Computed values

Calculations on Zr3RuPd2Al3 (P-62m) with DFT (PBEsol) yield an average DOS within approximately ±0.2 eV of the Fermi level of 0.809 states/eV per atom, a Hill shear modulus of 31.00 GPa, an E_Hill of 86.91 GPa, a second-order elastic constant C11 of 174.6 GPa, a second-order elastic constant C12 of 144.9 GPa and a second-order elastic constant C13 of 121.5 GPa.
Calculations on V4GaSnC2 (P-6m2) with r²SCAN-L yield an average DOS within approximately ±0.2 eV of the Fermi level of 0.661 states/eV per atom.
With MS-B86bl, we obtain for AlNi2Y (P6_3/mmc) (in the ScNi2Al lattice) an average DOS within approximately ±0.2 eV of the Fermi level of 0.557 states/eV per atom.
With vdW-DF3-opt1, we obtain for AgY2 (I4/mcm) an average DOS within approximately ±0.2 eV of the Fermi level of 1.874 states/eV per atom.
With DFT (PBEsol), we obtain for Ir2Ru (I4/mmm) (in the RuPt2 lattice) an average DOS within approximately ±0.2 eV of the Fermi level of 0.892 states/eV per atom, an avg. Fermi velocity vF of 6.167 10⁵ m/s, a direction-averaged Drude plasma frequency of 8.775 eV, an unscreened plasma energy in the basal plane of 9.181 eV, a Drude plasma frequency for light polarized along c of 7.901 eV and a directionally averaged resistivity–mean free path product of 4.711 10⁻¹⁶ Ω m².
Calculations on ZnZrMg (P4/nmm) with DFT-LDA yield an average DOS within approximately ±0.2 eV of the Fermi level of 0.545 states/eV per atom.
Calculations on Lu3HfPd4 (Cm) (+0.8% uniaxial strain along [001]) with vdW-DF-cx yield an average DOS within approximately ±0.2 eV of the Fermi level of 0.575 states/eV per atom.
Calculations on V3WC4 (Pmm2) with DFT (r2SCAN) yield an average DOS within approximately ±0.2 eV of the Fermi level of 0.862 states/eV per atom.